Calculated properties

Crystal  System  Functional  Remark  Additional thermal resistivity at room temperature [m K/kW]
β-trisilicon tetranitride  Sn at the Si position, isotropic average, with 1e20 neutral defects per cm³  HSE06 (partly with r2SCAN force constants) + T-matrix and Boltzmann transport  the same calculation in r2SCAN missed its lab check; may not be converged in the phonon mesh; this method makes the pure crystal's conductivity far too high  9.5